First-principles data

According to PBEsol+SOC, a sheet of TiGePTe2 (remark: doubtful) has a WF of 4.9 eV.
According to PBE, a two-dimensional structure of MoTe2 (uniaxially strained by +6% along a shortest lattice vector) has a WF of 4.8 eV.
According to PBE, a two-dimensional structure of HfTiSe2Te2 (uniaxially strained by +1.5% along a shortest lattice vector) (remark: doubtful) has a WF of 4.8 eV.
According to LDA, a two-dimensional structure of W2HfMoS4Se4 (remark: doubtful) has a WF of 5.8 eV.
According to PBE, a two-dimensional structure of ReTe2 (keeping the WTe2 lattice) has a WF of 3.7 eV.
According to PBE, a two-dimensional structure of NbMoS2Se2 (remark: doubtful) has a WF of 5.6 eV.
According to MS2, a two-dimensional structure of ZnSc2S4 (keeping the ZnIn2S4 lattice) (remark: doubtful) has a WF of 6.9 eV.
According to PBEsol, a two-dimensional structure of PbSTe (remark: doubtful) has a WF of 5.4 eV.
According to r2SCAN, a sheet of TiMoS2Se2 has a WF of 5.3 eV.
At the HSE06 level, a two-dimensional structure of MnFeP2S6 (remark: doubtful: this k-mesh is coarse for a metal) shows a WF of 5.2 eV.
According to PBE, a two-dimensional structure of WNbS2Te2 (remark: doubtful) has a WF of 4.8 eV.
According to LDA, a sheet of YCI (+4.5% uniaxial strain in its plane, at right angles to a shortest lattice vector) has a WF of 4.8 eV.
At the r2SCAN level, a sheet of PtSe shows a WF of 5.2 eV.
At the PBEsol level, a two-dimensional structure of WReS4 (+1% in-plane biaxial strain) shows a WF of 4.4 eV.
According to SCAN, a two-dimensional structure of ordered WS0.5Se1.5 (-0.5% in-plane biaxial strain) has a WF of 5.2 eV.
According to PBE, a two-dimensional structure of VSnSe4 has a WF of 5.4 eV.
At the PW91 level, a sheet of Nb2SeTe3 (+0.8% uniaxial strain along a shortest lattice vector) shows a WF of 5.1 eV.
At the PBEsol level, a two-dimensional structure of NdLaS6 shows a WF of 6.1 eV.
At the PW91 level, a sheet of AlInSeTe2 (remark: doubtful) shows a WF of 5.1 eV.
At the PBE level, a two-dimensional structure of MoReS4 (ΔL/L0 = +1% along the in-plane direction orthogonal to a shortest lattice vector, other dimensions clamped) shows a WF of 4.5 eV.
At the PBE level, a two-dimensional structure of VSnS2Se2 (uniaxially strained in-plane by +0.75%, normal to a shortest lattice vector) shows a WF of 5.7 eV.
According to PBEsol+SOC, a sheet of TiSnS3Se (+3% biaxial strain in its plane) has a WF of 6.0 eV.
According to optB86b-vdW, a two-dimensional structure of VOCl has a WF of 5.4 eV.
At the PBEsol level, a two-dimensional structure of SnMoSe2Te2 shows a WF of 5.1 eV.